First-principles data

Compound & System & Theory & Remark & Result \\
\hline
free-standing (001) slab of monoclinic (P21/c) ZrO$_{2}$ with 6 cation layers & 2×1 cell, bare, 1 Sr_Zr + 1 V_O per 54 Å² cell, dopants in the second cation layer & one-shot HSE06 on r2SCAN+rVV10 orbitals and geometries & not checked against measurements; the k-mesh can miss a band edge & ionization energy of the surface near the dopants 7.84 eV; ionization energy I of the face farther from the dopants 8.86 eV; electron affinity E$_{ea}$ of the film face nearer the dopant atoms 2.45 eV; electron affinity χ on the far side of the film 3.48 eV; calculated E$_{gap}$ (counting any surface states) 5.39 eV \\
polar o-phase (Pca21) ZrO$_{2}$ (100) film with 6 layers of metal ions and vacuum on both sides & P ∥ c, bare 1×2 slab cell, 1 Ca-for-Zr substitution(s) and 1 O vacancy per 51 Å², dopants mid-film & one-shot HSE06 on r2SCAN+rVV10 orbitals and geometries & not checked against measurements; the doped film is only metastable; the k-mesh can miss a band edge & ionisation energy I measured to the upper of the slab's two vacuum levels 8.35 eV; ionisation potential referenced to the lower of the two faces' vacuum levels 7.96 eV; electron affinity χ on the side with the higher vacuum level 3.49 eV; E$_{EA}$ on the low-vacuum-level side of the slab 3.10 eV; calculated E$_{gap}$ (counting any surface states) 4.86 eV \\
a free-standing (100) film of 6 cation layers cut from cubic (fluorite, Fm-3m) CeO2 & in-plane lattice relaxed, with areas as cut, bare & r2SCAN+rVV10 & the same calculation in HSE06 missed its lab check; the k-mesh can miss a band edge & ionisation energy from the bulk band edge (mean of both faces) 7.75 eV \\
polar o-phase (Pca21) HfO$_{2}$ (100) film with 6 layers of metal ions and vacuum on both sides & polar c direction, nothing adsorbed, each 51 Å² 1×2 cell with 1 O vacancy and 1 Be in place of Hf, Be in the second cation plane from the top & one-shot HSE06 on r2SCAN+rVV10 orbitals and geometries & not checked against measurements; the k-mesh can miss a band edge & ionization energy of the surface near the dopants 8.64 eV; ionization energy I of the face farther from the dopants 8.45 eV; electron affinity E$_{ea}$ of the film face nearer the dopant atoms 3.08 eV; electron affinity χ on the far side of the film 2.89 eV; calculated E$_{gap}$ (counting any surface states) 5.56 eV \\
polar o-phase (Pca21) ZrO$_{2}$ (101) film with 8 layers of metal ions and vacuum on both sides & [001] polar axis, adsorbate-free, equilibrium in-plane lattice, areas and face polarity taken before relaxation & r2SCAN+rVV10 & not checked against measurements; the film left that phase as it relaxed, and what it became depends on the search; the k-mesh can miss a band edge & IP on the negative side of the polarization 5.93 eV; electron affinity (positive polarization face) 1.89 eV; E$_{ea}$ (negatively polarised face) 1.89 eV; calculated E$_{gap}$ (counting any surface states) 4.04 eV \\
polar o-phase (Pca21) HfO$_{2}$ (111) film with 6 layers of metal ions and vacuum on both sides & polar axis c, with 1 × (OH⁻ added on the positive face and H⁺ added on the negative face), doped with 1 Si for Hf per 45 Å² cell, dopants in the middle layers & one-shot HSE06 on r2SCAN+rVV10 orbitals and geometries & not checked against measurements; sensitive to the arrangement of H; the k-mesh can miss a band edge & ionization energy (IE) of the surface toward which the polarization points 7.30 eV; IP on the negative side of the polarization 6.40 eV; electron affinity (positive polarization face) 1.93 eV; E$_{ea}$ (negatively polarised face) 1.03 eV; calculated E$_{gap}$ (counting any surface states) 5.37 eV \\
T-phase (P42/nmc) Hf$_{0.5}$Zr$_{0.5}$O$_{2}$ (101) film with 6 layers of metal ions and vacuum on both sides & indexed on a 3.6 × 3.6 × 5.2 Å cell, Hf and Zr in alternate planes, with 2 H2O taken up on each face, doped with 2 N for O and 1 O vacancy per 45 Å² cell, dopants in the outermost cation layer at the face with the higher vacuum level before doping & one-shot HSE06 on r2SCAN+rVV10 orbitals and geometries & not checked against measurements; sensitive to the arrangement of H; the k-mesh can miss a band edge & ionization energy of the face with the higher pre-doping vacuum level 6.13 eV; IP (face with the lower vacuum level prior to doping) 6.48 eV; electron affinity at the face with the higher vacuum level before doping 1.25 eV; electron affinity of the surface that had the lower vacuum level before doping 1.60 eV; calculated E$_{gap}$ (counting any surface states) 4.88 eV \\
unsupported monoclinic θ-Al$_{2}$O$_{3}$(001) film (C2/m, 6 cation layers) & indices based on a 11.8 × 2.9 × 5.6 Å unit cell, -2% in-plane biaxial strain, no adsorbates & HSE06 on r2SCAN+rVV10 geometries & this method missed its lab check; the k-mesh can miss a band edge & ionisation energy from the bulk band edge (mean of both faces) 11.17 eV \\
P42/mnm bct AlN (100) film, free-standing, 6 cation layers & hkl for a 5.3 × 5.3 × 3.1 Å cell, 2×1 in-plane cell, +3 H$_{2}$O per face per 33 Å² & one-shot HSE06 on r2SCAN+rVV10 orbitals and geometries & not checked against measurements; sensitive to the arrangement of H; the k-mesh can miss a band edge & E$_{vac}$ − E$_{VBM}$ averaged over both surfaces 6.20 eV; electron affinity averaged over both surfaces 1.23 eV; calculated E$_{gap}$ (counting any surface states) 4.97 eV \\
a free-standing (101) film of 6 cation layers cut from tetragonal (P42/nmc) Hf0.5Zr0.5O2 & indexed on a 3.6 × 3.6 × 5.2 Å cell, Hf and Zr in alternate planes, with 2 H2O taken up on each face, doped with 1 Sr for Hf and 1 O vacancy per 45 Å² cell, dopants in the outermost cation layer at the face with the higher vacuum level before doping & one-shot HSE06 on r2SCAN+rVV10 orbitals and geometries & not checked against measurements; sensitive to the arrangement of H; the k-mesh can miss a band edge & ionization energy of the face with the higher pre-doping vacuum level 6.32 eV; IP (face with the lower vacuum level prior to doping) 7.70 eV; electron affinity at the face with the higher vacuum level before doping 0.85 eV; electron affinity of the surface that had the lower vacuum level before doping 2.23 eV; calculated E$_{gap}$ (counting any surface states) 5.47 eV \\
T-phase (P42/nmc) ZrO$_{2}$ (101) film with 6 layers of metal ions and vacuum on both sides & hkl for a 3.6 × 3.6 × 5.2 Å cell, bare, 2 × (Zr → Sc) and 1 V_O per 45 Å² cell, dopants mid-slab & r2SCAN+rVV10 & not checked against measurements; the doped film is only metastable; the k-mesh can miss a band edge & ionisation energy I measured to the upper of the slab's two vacuum levels 7.15 eV; ionisation potential referenced to the lower of the two faces' vacuum levels 6.79 eV; electron affinity χ on the side with the higher vacuum level 2.98 eV; E$_{EA}$ on the low-vacuum-level side of the slab 2.61 eV; calculated E$_{gap}$ (counting any surface states) 4.17 eV \\
polar o-phase (Pca21) HfO$_{2}$ (100) film with 6 layers of metal ions and vacuum on both sides & P ∥ c, bare 1×2 slab cell, 2 In-for-Hf substitution(s) and 1 O vacancy per 51 Å², dopants mid-film & one-shot HSE06 on r2SCAN+rVV10 orbitals and geometries & not checked against measurements; the doped film is only metastable; the k-mesh can miss a band edge & ionisation energy I measured to the upper of the slab's two vacuum levels 8.44 eV; ionisation potential referenced to the lower of the two faces' vacuum levels 8.07 eV; electron affinity χ on the side with the higher vacuum level 3.87 eV; E$_{EA}$ on the low-vacuum-level side of the slab 3.49 eV; calculated E$_{gap}$ (counting any surface states) 4.58 eV \\